First-principles data

PBE0-D3(BJ) gives the gas-phase reaction Zn(tBu)Cl → ZnHCl + Me2C=CH2 (remark: not checked against measurements) an enthalpy of reaction at 298 K of 84.1 kJ/mol and a ΔS_rxn at 298 K and 1 bar of 161 J/(mol K).